Simulation summary

HSE06 run on (11-20)-oriented RuO₃ surface (P6₃22), 11.8 Å thick layer finished: DOS within ~0.2 eV of E_F = 0.299 states/eV per atom